Computed values

* wurtzite gallium mononitride (space group P6_3mc), interstitial Fe (Fe_i) diffusion, q=+1, unpaired electrons: 3: hybrid DFT (HSE06) energy barrier for migration within the (0 0 1) plane 0.96 eV